amorphous gallium zinc oxide with an atomic Ga:Zn ratio of 2:1, O atom (bonded to 2 Ga and 1 Zn; 3.14 Å from the defect) at an O vacancy holding one H (charge +1; as H on metal; the missing O was bonded to 2 Ga and 1 Zn; nearest metals Ga at 1.6 Å, Zn at 2.4 Å, Ga at 2.4 Å, Ga at 3.1 Å and Ga at 3.1 Å); LAK on r2SCAN geometries (remark: such values missed their lab check; a learned potential made the glass); ¹⁷O quadrupolar coupling constant C_Q: 4.54 MHz
amorphous Ga-Zn oxide (Ga:Zn = 1:5), O atom (bonded to 1 Ga and 3 Zn; 3.43 Å from the defect) at interstitial H (charge -1; as a hydroxyl; nearest metals Zn at 2.2 Å, Zn at 2.4 Å, Zn at 2.4 Å, Zn at 2.4 Å and Zn at 2.8 Å); r2SCAN (remark: such values missed their lab check; a learned potential made the glass; it may ionize in a larger cell; metals trap two of the electrons, and in HSE06 such forms are almost never as stable as charge +1; includes a lasting rearrangement of the glass); ¹⁷O quadrupolar coupling constant C_Q: -2.66 MHz; electric field gradient asymmetry parameter: 0.60
amorphous indium zinc oxide with an atomic In:Zn ratio of 2:1, O atom (bonded to 3 In; 2.98 Å from the defect) at interstitial H (charge +1; as a hydroxyl; nearest metals In at 2.6 Å, Zn at 2.6 Å, In at 2.7 Å, In at 2.7 Å and In at 3.0 Å); HSE06 on r2SCAN geometries (remark: such values missed their lab check; a learned potential made the glass; includes a lasting rearrangement of the glass); ¹⁷O quadrupolar coupling constant C_Q: 4.15 MHz
amorphous indium gallium oxide with an atomic In:Ga ratio of 1:2, O atom (bonded to 2 In and 2 Ga; 2.54 Å from the defect) at interstitial H (charge +1; as a hydroxyl; nearest metals Ga at 2.3 Å, In at 2.7 Å, Ga at 3.1 Å, In at 3.3 Å and Ga at 3.3 Å); r2SCAN (remark: such values missed their lab check; a learned potential made the glass); ¹⁷O quadrupolar coupling constant C_Q: -1.64 MHz; electric field gradient asymmetry parameter: 0.24
amorphous mixed oxide of indium, gallium and zinc in the atomic proportions 5:1:3, O atom (neighbours Zn at 1.99 Å (which has 3 O), In at 2.13 Å (5 O), In at 2.25 Å (6 O), In at 2.41 Å (5 O); 2.51 Å from the defect) at an O vacancy (charge 0; the missing O was bonded to 2 In and 2 Zn; nearest metals Zn at 1.6 Å, Zn at 1.7 Å, In at 2.0 Å, In at 2.3 Å and Ga at 3.3 Å); r2SCAN (remark: such values missed their lab check; a learned potential made the glass; the structure isn't a minimum in HSE06); ¹⁷O quadrupolar coupling constant C_Q: 5.51 MHz; electric field gradient asymmetry parameter: 0.28
amorphous InGaZnO4 (cooled at 3 K/ps), O atom (bonded to 1 In, 1 Ga and 1 Zn; 3.12 Å from the defect) at an O vacancy (charge +2; the missing O was bonded to 2 Ga and 2 Zn; nearest metals Ga at 2.1 Å, Zn at 2.2 Å, Zn at 2.3 Å, Ga at 2.4 Å and In at 3.4 Å); LAK on r2SCAN geometries (remark: such values missed their lab check; a learned potential made the glass); ¹⁷O quadrupolar coupling constant C_Q: 4.61 MHz
amorphous indium zinc oxide with an atomic In:Zn ratio of 1:5, O atom (bonded to 1 In and 3 Zn; 2.85 Å from the defect) at interstitial H (charge -1; as H on metal; nearest metals Zn at 1.6 Å, Zn at 1.7 Å, Zn at 2.9 Å, Zn at 3.2 Å and Zn at 3.2 Å); LAK on r2SCAN geometries (remark: such values missed their lab check; a learned potential made the glass; usually not the lowest form at this charge; includes a lasting rearrangement of the glass); ¹⁷O quadrupolar coupling constant C_Q: -2.05 MHz
Ga2O3 in the amorphous state, O atom (neighbours Ga at 1.83 Å (which has 4 O), Ga at 1.85 Å (4 O); 3.94 Å from the defect) at an O vacancy holding one H (charge -1; as H on metal; the missing O was bonded to 3 Ga; nearest metals Ga at 1.4 Å, Ga at 1.7 Å, Ga at 2.1 Å, Ga at 3.1 Å and Ga at 3.5 Å); LAK on r2SCAN geometries (remark: such values missed their lab check; a learned potential made the glass; metals trap two of the electrons); ¹⁷O quadrupolar coupling constant C_Q: 4.33 MHz; electric field gradient asymmetry parameter: 0.65
amorphous mixed oxide of indium, gallium and zinc in the atomic proportions 3:2:1, O atom (bonded to 1 In and 2 Ga; 3.25 Å from the defect) at an O vacancy (charge 0; the missing O was bonded to 3 In; nearest metals In at 1.7 Å, In at 2.0 Å, In at 2.3 Å, Ga at 3.0 Å and Ga at 3.5 Å); r2SCAN (remark: such values missed their lab check; a learned potential made the glass); ¹⁷O quadrupolar coupling constant C_Q: 4.60 MHz; electric field gradient asymmetry parameter: 0.52
amorphous mixed oxide of indium, gallium and zinc in the atomic proportions 2:1:3, O atom (bonded to 1 Ga and 3 Zn; 3.02 Å from the defect) at an O vacancy holding one H (charge -1; as H on metal; the missing O was bonded to 2 In, 1 Ga and 1 Zn; nearest metals In at 2.0 Å, In at 2.2 Å, Zn at 2.5 Å, Ga at 3.0 Å and Zn at 3.1 Å); LAK on r2SCAN geometries (remark: such values missed their lab check; a learned potential made the glass; metals trap two of the electrons, and in HSE06 such forms are almost never as stable as charge +1); ¹⁷O quadrupolar coupling constant C_Q: 3.96 MHz
amorphous indium gallium oxide with an atomic In:Ga ratio of 1:5, O atom (bonded to 3 Ga; 2.55 Å from the defect) at an O vacancy with one H 2.8 Å away (charge -1; as H on metal; the missing O was bonded to 3 Ga; the metals nearest to the vacant site are Ga at 1.5 Å, Ga at 1.7 Å, Ga at 2.2 Å, Ga at 3.2 Å and Ga at 3.3 Å); HSE06 on r2SCAN geometries (remark: such values missed their lab check; a learned potential made the glass; metals trap two of the electrons, and in HSE06 such forms are almost never as stable as charge +1); ¹⁷O quadrupolar coupling constant C_Q: 5.28 MHz
amorphous gallium zinc oxide with an atomic Ga:Zn ratio of 1:1, O atom (bonded to 1 Ga and 2 Zn; 2.77 Å from the defect) at an O vacancy holding one H (charge +1; as H on metal; the missing O was bonded to 1 Ga and 2 Zn; nearest metals Ga at 1.7 Å, Zn at 2.0 Å, Zn at 2.2 Å, Zn at 2.9 Å and Zn at 3.8 Å); HSE06 on r2SCAN geometries (remark: such values missed their lab check; a learned potential made the glass); ¹⁷O quadrupolar coupling constant C_Q: 5.50 MHz
amorphous indium zinc oxide with an atomic In:Zn ratio of 1:1, O atom (bonded to 3 In and 1 Zn; to 2 In and 1 Zn without the defect; 3.22 Å from the defect) at interstitial H (charge -1; as H on metal; nearest metals Zn at 1.7 Å, Zn at 1.8 Å, Zn at 2.8 Å, Zn at 3.1 Å and In at 3.5 Å); LAK on r2SCAN geometries (remark: such values missed their lab check; a learned potential made the glass; usually not the lowest form at this charge); ¹⁷O quadrupolar coupling constant C_Q: 2.74 MHz
amorphous mixed oxide of indium, gallium and zinc in the atomic proportions 3:1:1, O atom (bonded to 2 In and 1 Ga; 2.40 Å from the defect) at an O vacancy with one H 2.9 Å away (charge -1; as H on metal; the missing O was bonded to 2 In, 1 Ga and 1 Zn; the metals nearest to the vacant site are Ga at 1.4 Å, In at 2.0 Å, In at 2.2 Å, Zn at 2.4 Å and Ga at 3.2 Å); r2SCAN (remark: such values missed their lab check; a learned potential made the glass; the structure isn't a minimum in HSE06; it may ionize in a larger cell; metals trap two of the electrons, and in HSE06 such forms are almost never as stable as charge +1); ¹⁷O quadrupolar coupling constant C_Q: 5.55 MHz; electric field gradient asymmetry parameter: 0.37
amorphous In-Ga-Zn oxide (In:Ga:Zn = 4:1:1), O atom (bonded to 3 In and 1 Ga; to 2 In and 1 Ga without the defect; 3.03 Å from the defect) at interstitial H (charge -1; as a hydroxyl; nearest metals In at 2.5 Å, In at 2.7 Å, In at 2.8 Å, In at 3.2 Å and In at 3.3 Å); LAK on r2SCAN geometries (remark: such values missed their lab check; a learned potential made the glass; metals trap two of the electrons, and in HSE06 such forms are almost never as stable as charge +1; includes a lasting rearrangement of the glass); ¹⁷O quadrupolar coupling constant C_Q: -1.46 MHz
amorphous In-Ga-Zn oxide (In:Ga:Zn = 1:3:6), O atom (bonded to 4 Zn; 3.32 Å from the defect) at interstitial H (charge -1; as H on metal; nearest metals Zn at 1.6 Å, Zn at 1.8 Å, Ga at 2.5 Å, Zn at 3.1 Å and In at 3.2 Å); HSE06 on r2SCAN geometries (remark: such values missed their lab check; a learned potential made the glass; usually not the lowest form at this charge); ¹⁷O quadrupolar coupling constant C_Q: 2.71 MHz
amorphous In-Ga oxide (In:Ga = 3:1), O atom (bonded to 4 In at 2.12 to 2.38 Å), defect-free, quenched sample 8; HSE06 on r2SCAN geometries (remark: such values missed their lab check; a learned potential made the glass); ¹⁷O quadrupolar coupling constant C_Q: -3.06 MHz
amorphous mixed oxide of indium, gallium and zinc in the atomic proportions 1:1:2, O atom (bonded to 1 In and 2 Zn; to 2 In and 2 Zn without the defect; 2.26 Å from the defect) at an O vacancy (charge +2; the missing O was bonded to 1 Ga and 3 Zn; nearest metals Zn at 1.7 Å, Zn at 2.4 Å, Ga at 2.4 Å, Zn at 3.0 Å and Ga at 3.3 Å); r2SCAN (remark: such values missed their lab check; a learned potential made the glass; includes a lasting rearrangement of the glass); ¹⁷O quadrupolar coupling constant C_Q: 3.04 MHz; electric field gradient asymmetry parameter: 0.54
amorphous mixed oxide of indium, gallium and zinc in the atomic proportions 5:1:6, O atom (of a hydroxyl; neighbours Zn at 1.94 Å (which has 4 O), In at 2.14 Å (5 O); H at 0.976 Å; 0.98 Å from the defect) at interstitial H (charge -1; as a hydroxyl; nearest metals Zn at 2.3 Å, In at 2.5 Å, Ga at 2.8 Å, In at 3.0 Å and Zn at 3.2 Å); HSE06 on r2SCAN geometries (remark: such values missed their lab check; a learned potential made the glass; it may ionize in a larger cell; metals trap two of the electrons, and in HSE06 such forms are almost never as stable as charge +1; includes a lasting rearrangement of the glass); ¹⁷O quadrupolar coupling constant C_Q: 7.03 MHz; electric field gradient asymmetry parameter: 0.62
amorphous gallium zinc oxide with an atomic Ga:Zn ratio of 5:1, O atom (bonded to 3 Ga at 1.87 to 1.91 Å), pristine structure from quench run 4; HSE06 on r2SCAN geometries (remark: such values missed their lab check; a learned potential made the glass); ¹⁷O quadrupolar coupling constant C_Q: 5.87 MHz
amorphous In-Ga oxide (In:Ga = 2:1), O atom (bonded to 2 In and 2 Ga at 1.86 to 2.39 Å), defect-free, quenched sample 4; r2SCAN (remark: such values missed their lab check; a learned potential made the glass); ¹⁷O quadrupolar coupling constant C_Q: -3.82 MHz; electric field gradient asymmetry parameter: 0.80
amorphous indium zinc oxide with an atomic In:Zn ratio of 5:1, O atom (bonded to 4 In; 2.81 Å from the defect) at interstitial H (charge +1; as a hydroxyl; nearest metals Zn at 2.5 Å, Zn at 2.5 Å, In at 2.7 Å, In at 2.7 Å and In at 2.8 Å); LAK on r2SCAN geometries (remark: such values missed their lab check; a learned potential made the glass); ¹⁷O quadrupolar coupling constant C_Q: 2.90 MHz
amorphous In-Ga-Zn oxide (In:Ga:Zn = 2:3:1), O atom (bonded to 1 In, 1 Ga and 1 Zn; 3.14 Å from the defect) at interstitial H (charge -1; as H on metal; nearest metals Ga at 1.5 Å, Ga at 2.4 Å, Ga at 2.8 Å, Ga at 3.1 Å and Ga at 3.3 Å); HSE06 on r2SCAN geometries (remark: such values missed their lab check; a learned potential made the glass; usually not the lowest form at this charge; includes a lasting rearrangement of the glass; the sign means little, as η is near 1); ¹⁷O quadrupolar coupling constant C_Q: 3.49 MHz
amorphous mixed oxide of indium, gallium and zinc in the atomic proportions 2:1:2, O atom (bonded to 2 In and 2 Ga at 1.88 to 2.25 Å), pristine structure from quench run 7; HSE06 on r2SCAN geometries (remark: such values missed their lab check; a learned potential made the glass); ¹⁷O quadrupolar coupling constant C_Q: -2.07 MHz